compound & space group & method & average volume per atom [Å³/atom] \\
\hline
intermetallic Ce₂Co₃Ga & P6₃/mmc, No. 194 & r2SCAN & 15.8 \\
manganese cobalt silicide (MnCo₂Si₂) & P3̄m1, No. 164 & r2SCAN & 12.2 \\
chalcopyrite MgGeP₂ & - & r2SCAN & 22.1 \\
copper magnesium sulfide (Cu₂Mg₈S₉) & P3̄1m, No. 162 & r2SCAN+rVV10 & 17.2 \\